Simulation summary

A Zn atom (bonded to 5 O; 3.63 Å from the defect) at an O vacancy with one H 2.6 Å away (charge -1; as H on metal; the missing O was bonded to 3 In and 1 Zn; the metals nearest to the vacant site are Ga at 1.7 Å, In at 1.7 Å, In at 2.5 Å, In at 2.9 Å and Zn at 3.2 Å) in amorphous In-Ga-Zn-O (In:Ga:Zn = 4:1:1) was studied in r2SCAN (remark: such values missed their lab check; a learned potential made the glass; metals trap two of the electrons, and in HSE06 such forms are almost never as stable as charge +1; the sign means little, as η is near 1), where its nuclear quadrupole coupling constant C_Q of ⁶⁷Zn equals -16.5 MHz and its quadrupolar asymmetry parameter ηQ equals 0.95.

Within r2SCAN with half a core hole, an O atom (neighbours Ga at 1.92 Å (which has 5 O), Zn at 1.93 Å (4 O), Zn at 1.94 Å (4 O)) in gallium zinc oxide (amorphous, 1 Ga per 2 Zn) (no defects, quench #2, broadening = 1 eV, energy calibrated to expt. ZnO peak) (remark: such values missed their lab check; a learned potential made the glass) is found to have an oxygen K-edge XAS onset (0.25 Mb cross-section threshold) of 531.66 eV, an O K-edge XAS centroid (528–548 eV) of 538.94 eV, an O K-edge XANES peak energy (peak 1 of 3) of 534.0 eV, an absorption peak position E_peak at the O K edge (peak 2 of 3) of 537.5 eV and an O K-edge photoabsorption peak location (no. 3 of 3) of 545.6 eV.

Within transition-state theory on r2SCAN+rVV10, the ligand transfer F* + HBr → Br* + HF, which hands Br to a top Si atom (originally bonded to 3 O and 1 F) on α-cristobalite SiO2(101) with 4.9 F atoms per nm² (1.63 nm² supercell) (remark: this method missed its lab check on barriers) is found to have a log10 r (r in s⁻¹ per free site) from the gas phase at 1 Torr, 150 °C of -16.4, a log10 r (r in s⁻¹ per free site) from the gas phase at 1 Torr, 250 °C of -12.7, a log10 r (r in s⁻¹ per free site) from the gas phase at 1 Torr, 350 °C of -10.3, a log10(k/s⁻¹) from the adsorbed state at 150 °C of -9.8, a log10(k/s⁻¹) from the adsorbed state at 250 °C of -5.8 and a log10(k/s⁻¹) from the adsorbed state at 350 °C of -3.1.

Within DD-RSH-CAM, Si on the Se site in MgSe4Zn3 (P-43m) (ordered phase of the alloy) is found to have a zero-phonon energy for hole capture at a centre of charge -1 of 1.86 eV, a Franck–Condon shift for hole capture at charge -1 of 0.45 eV, an average phonon energy ⟨ħω⟩ for hole trapping at a defect of charge -1 of 26 meV, a lower limit on the Huang–Rhys factor for hole capture by a center of charge -1 of 17.2, a ΔEb (classical, nonradiative hole capture, q = -1) of 1.10 eV and a free-to-bound emission peak (radiative hole capture, initial q = -1) of 1.41 eV.

Ni interstitial in a-Zr2Al2O7 (charge q = 0, average of all cells) was studied in r2SCAN+rVV10 on r2SCAN geometries (remark: not checked against measurements; a learned potential made the glass; charge or spin leaves the guest in some cells; an electronic state is unsure), where its ΔE‡ for 10 Å migration from the lowest-energy site equals 1.87 eV.

Within rev-vdW-DF2, the transition state for diffusion of O into the Si-terminated hexagonal MoSi2(10-11) surface (adsorbed oxygen at 5.6 atoms per nm² (4 per cell), only the most loosely bound atom going subsurface, between its most favorable sites on the surface and at most 2.15 Å below it) (remark: rough, as the saddle is mainly a motion of other atoms; the saddle leads to a state with a displaced host atom) is found to have a lower of the two O vibrational frequencies perpendicular to the path (host atoms fixed) of 356 1/cm and an O vibrational frequency (higher of two transverse modes, frozen lattice) of 501 1/cm.

Within r2SCAN molecular dynamics, the recoil ejection of GaF from the surface of GaN(10-10) with F on all top-layer Ga sites and H on all top-layer N sites, one atom per site (COM kick to GaF along the outward normal, E_recoil = 11.17 eV, 3 Ga-N bonds to slab, group's Ga at depth 1.60 Å from topmost atom, A_cell = 0.99 nm², T = 0 K, one run) is found to have a pull-back force on GaF at 155.8 fs of -0.23 eV/Å.

SiI3(a) → SiI2(a) + I(a) on the Si-terminated (110) face of Mo5Si3 was studied in rev-vdW-DF2 (remark: the barrier may be too low, as DFT didn't follow the whole path; the saddle is mainly another motion than the bond's breaking), where its dTS(Si-I), breaking bond equals 2.98 Å, its modulus of the imaginary harmonic frequency of the transition structure on a rigid slab equals 95 1/cm, its net Bader charge of the adsorbate at the transition state equals -0.55 e and its zero-point vibrational energy correction to the forward reaction barrier equals -0.01 eV.

Mg diffusion via vacancies in osmium (Os) (P6_3/mmc) (on the Os sublattice, in a pair with one Os vacancy) was studied in optB86b-vdW on r2SCAN geometries (remark: the same calculation in r2SCAN missed its lab check on differences between solutes), where its activation energy of diffusion with equilibrium vacancies equals 6.03 eV and its Ea for diffusion at constant cv equals 2.72 eV.

In interstitial near the amorphous HfO2/amorphous InGaZn4O7 interface (2.7 Å into the amorphous HfO2 from interface 1, bonded to 5 O at charge +3, bonded to 2 Hf + 3 O at charge +1) was studied in TASK (remark: one site in one model; a metastable level in HSE06; not converged with the cell's size; the same calculation in HSE06 missed its lab check), where its +2/+1 CTL referenced to the VBM of amorphous InGaZn4O7 equals 1.98 eV.

Within one-shot HSE06 on r2SCAN+rVV10 orbitals and geometries, a free-standing ZrO2 slab (parent phase: antipolar orthorhombic Pbca, orientation: (001), cation layers: 6) (indexed on a 10.1 × 5.3 × 5.1 Å cell, clean surfaces, 1 Ti substituting for Zr per 53 Å² cell, dopants in the surface cation layer) (remark: not checked against measurements; the k-mesh can miss a band edge) is found to have a vacuum level on the side nearer the dopants minus the valence band edge energy of 7.91 eV, a far-side ionization potential (IP) of 7.71 eV, a depth of the conduction band minimum below the vacuum level of the face near the dopants of 2.87 eV, a χ (surface far from the dopants) of 2.67 eV and a theoretical bandgap energy (counting any surface states) of 5.04 eV.

Within r2SCAN+rVV10, the reaction W-O + H2 → W-H + H-O of one molecule with one W-O bond in a-WO3 (at one 1.7 Å bond picked for a low product, with the attacked W bonded to 4 O, and the leaving O to 1 W) (remark: barely checked against measurements; a learned potential made the glass; its cells are open ones, with large voids; probably about 0.2 eV too low, to judge by coupled cluster on molecules; the search is unsure in glasses with a metal; reducing the cations instead may be far more favourable; the attacked bond doesn't fully break) is found to have a saddle-point energy (isolated molecule + pristine glass taken as zero) of 1.32 eV and an activation energy relative to the molecule's lowest-energy state next to the bond of 1.42 eV.

aqueous [Fe(H3SiO4)(OH)(H2O)4] (octahedral, quintet, ligand bound by 1 O, protonated at O ×3; ligand, in any protonation state: silicate) was studied in B3LYP-D4/C-PCM with no outer waters, where its distance between iron and the coordinating oxygen of the ligand equals 2.130 Å, its d(Fe–OH) equals 1.992 Å, its minimum Fe–O(H2O) bond distance equals 2.201 Å and its longest Fe–OH2 bond length equals 2.313 Å.

Ru on the Al site in sapphire (aluminum oxide) (charge +2, spin 3/2, about C3 symmetry, nucleus: Ru with 6 O at 1.89 to 1.96 Å, part of the defect and with the most spin) was studied in DD-PBE0 on HSE06 geometries, where its Voronoi spin population of the atom equals 2.161 electrons.

HfO2 in the tetragonal P42/nmc phase with 6.25% tin substitution on the cation sublattice (coherent with the (111) plane of the polar phase at -2% biaxial strain, in its own most stable orientation, one SQS supercell (Hf30Sn2O64)) was studied in HSE06 on r2SCAN+rVV10 geometries (remark: the same calculation in r2SCAN+rVV10 missed its lab check; the tetragonal cell is distorted, and is tetragonal only on average), where its energy relative to the polar orthorhombic Pca2_1 film equals 5.2 meV per formula unit.

Within TASK, the F-decorated O vacancy close to the interface of GeO2 on Ge(001) (0.4 Å deep in a-GeO2, measured from interface 1) (remark: one site in one model; the same calculation in HSE06 missed its lab check) is found to have a defect level (+1/-1) above EV of germanium of 0.55 eV.

Within r2SCAN ΔSCF on r2SCAN+rVV10 geometries, an N atom (bonded to 2 C and W, and to Ru of the surface) of intact adsorbed W(NtBu)2(NMe2)2 on pristine ruthenium (0001) substrate (adsorbed at a surface density of 0.63 × 10¹⁴ per cm²) (remark: not checked against measurements; partly dissociated, with a bond stretched by over 18%; at best metastable, as a reacted form is lower) is found to have a core-level N 1s binding-energy shift (relative to N bonded to 2 C and W in gaseous W(NtBu)2(NMe2)2, after adding the adsorbate-free surface's work function) of -0.26 eV, an initial-state part of the N 1s shift (relative to N bonded to 2 C and W in gaseous W(NtBu)2(NMe2)2, after adding the adsorbate-free surface's work function) of 1.97 eV and a final-state (screening) part of the N 1s shift (relative to N bonded to 2 C and W in gaseous W(NtBu)2(NMe2)2, after adding the adsorbate-free surface's work function) of -2.23 eV.

An O atom (bonded to 2 In and 2 Ga; 3.65 Å from the defect) at interstitial H (charge -1; as a hydroxyl; nearest metals Zn at 2.3 Å, In at 2.5 Å, Zn at 2.6 Å, In at 2.8 Å and In at 2.8 Å) in amorphous In-Ga-Zn-O (In:Ga:Zn = 2:1:3) was studied in LAK on r2SCAN geometries (remark: such values missed their lab check; a learned potential made the glass; it may ionize in a larger cell; metals trap two of the electrons, and in HSE06 such forms are almost never as stable as charge +1), where its ¹⁷O quadrupole coupling C_Q (eQV_zz/h) equals 2.43 MHz.

Within HSE06 ΔSCF on r2SCAN+rVV10 geometries, a surface Si atom (bonded to 2 Si and Ge, and to Al of the adsorbate; 0.1 Å below the adsorbate-free surface's top heavy atom) beside the adsorbed product of the step Si-H* + AlCl3 → Si-AlCl2* + HCl on hydrogen-passivated Si0.5Ge0.5(100)-2×1 surface (one H on each dimer atom) (adsorbed at a surface density of 0.82 × 10¹⁴ per cm²) (remark: its lab check passed, but had no case like this; one random arrangement of the alloy; the product may have lower forms) is found to have an EB(Si 2p3/2) (adsorbate-free surface E_vac = 0, calibrated to one experimental line) of 103.96 eV and a Si 2p3/2 BE shift from the substrate signal of -0.05 eV.

The band of the Mo-O stretch of O bonded to Mo (the lower in wavenumber of 2 such; one mode per cell) at the reacting site after the step O-H* + MoOCl4 → O-MoOCl3* + HCl on OH-covered monoclinic HfO2(-111) (2.3 terminal OH nm⁻², 2.3 bridging OH nm⁻²) (1.3 nm² surface cell) was studied in PBEsol (remark: not checked against measurements; other bonds also changed, which the equation doesn't show; the product may have lower forms), where its infrared band strength per cell for out-of-plane polarisation equals 25 km/mol.

Within PBE0-D3(BJ) on r2SCAN+rVV10 geometries, one Ar atom in a-Hf2Si2O5N2 (remark: not checked against measurements; a learned potential made the glass; in some cells the energy may include a settling of the glass) is found to have an insertion energy at the most favorable site (from the gas phase, negative when bound, median across 5 cells) of 0.22 eV.

Within HSE06, nitrogen substituting for oxygen near the interface of amorphous Al2O3 on amorphous InGaZn4O7 (layer: amorphous InGaZn4O7, distance from interface 1: 6.4 Å, bonded atoms: 1 Ga + 1 In + 2 Zn) (remark: one site in one model; the glass itself may hold the carrier; includes a wider rearrangement of the stack; this method missed its lab check) is found to have a +2/+1 CTL referenced to the VBM of amorphous InGaZn4O7 of 1.48 eV, an energy from the +2/+1 transition level up to the amorphous InGaZn4O7 CBM of 1.00 eV, a +2/+1 CTL referenced to the VBM of amorphous Al2O3 of 1.15 eV, an energy from the +2/+1 transition level up to the amorphous Al2O3 CBM of 4.29 eV, a +1/-1 CTL referenced to the VBM of amorphous InGaZn4O7 of 1.49 eV and an energy from the +1/-1 transition level up to the amorphous InGaZn4O7 CBM of 0.99 eV.

A Zn atom (with a share of the trapped electrons; neighbours O at 1.95, 2.01 and 2.04 Å; nearest metal In at 2.60 Å; 4.8 Å from the defect) at interstitial H (charge -1; as a hydroxyl; nearest metals Ga at 2.5 Å, Zn at 2.7 Å, Ga at 2.8 Å, Zn at 2.9 Å and In at 2.9 Å) in amorphous In-Ga-Zn-O (In:Ga:Zn = 1:3:6) was studied in r2SCAN (remark: not checked against measurements; a learned potential made the glass; metals trap two of the electrons, and in HSE06 such forms are almost never as stable as charge +1; includes a lasting rearrangement of the glass; without the cell's charged background, about 0.2 eV higher per unit of positive charge; with the core hole its sign may differ), where its initial-state ΔBE(Zn 1s) vs. the Zn mean in the defect-free film equals 0.72 eV and its initial-state zinc 1s core-electron binding energy minus that of the same atom without the defect equals 0.69 eV.

Li interstitial at a threading edge dislocation in aluminum nitride (AlN) (P6_3mc) (Burgers vector 1/3⟨11-20⟩, line along [0001], glide plane (1-100), core structure: 4 ring, one defect per 10.0 Å of line) was studied in r2SCAN (remark: this method missed its lab check in Si; the clean core has a lower form, which was corrected for; the core shifts or is rebuilt, so it depends on the defects' spacing), where its dislocation binding energy of the defect with charge +1, positive if attractive equals 1.57 eV.